Task: estimate the PBEsol on HSE06 bands with spin–orbit coupling result for cubic sodium sulphide (-3% biaxial strain parallel to (110)).
Answer: direction-averaged μ_e at room temperature 95.59 cm²/(V s), mean electron mobility in the plane of strain at room temperature 95.83 cm²/(V s) and out-of-plane component of the electron mobility μ_n under in-plane strain (300 K) 95.11 cm²/(V s)

Task: estimate the PBEsol on HSE06 bands with spin–orbit coupling result for AlB2N3 in I-4m2, no. 119 (-1.6% biaxial strain parallel to (001)).
Answer: direction-averaged μ_e at room temperature 483.0 cm²/(V s), mean electron mobility in the plane of strain at room temperature 429.5 cm²/(V s), out-of-plane component of the electron mobility μ_n under in-plane strain (300 K) 589.9 cm²/(V s), 300 K hole mobility μ_p, avg. over crystal directions 75.26 cm²/(V s), ⟨μ_h⟩ in the strained plane (300 K) 83.88 cm²/(V s) and component of the hole mobility tensor normal to the strained plane at room temperature 58.02 cm²/(V s)

Task: estimate the PBEsol on HSE06 bands with spin–orbit coupling result for zinc-blende GeSi in F-43m, no. 216 (-1% biaxial strain parallel to (001)).
Answer: direction-averaged μ_e at room temperature 1132 cm²/(V s), mean electron mobility in the plane of strain at room temperature 908.0 cm²/(V s), out-of-plane component of the electron mobility μ_n under in-plane strain (300 K) 1579 cm²/(V s), 300 K hole mobility μ_p, avg. over crystal directions 3316 cm²/(V s), ⟨μ_h⟩ in the strained plane (300 K) 3616 cm²/(V s) and component of the hole mobility tensor normal to the strained plane at room temperature 2715 cm²/(V s)

Experiment gives GaSb (cubic, F-43m) at ambient pressure an electron mobility of 4000 cm²/(V s) (300 K) and a hole mobility of 850 cm²/(V s) (300 K).
Task: estimate the PBEsol on HSE06 bands with spin–orbit coupling result for zinc-blende gallium antimonide in F-43m, no. 216 (pressure: 1 GPa).
Answer: direction-averaged μ_e at room temperature 7347 cm²/(V s) and 300 K hole mobility μ_p, avg. over crystal directions 1008 cm²/(V s)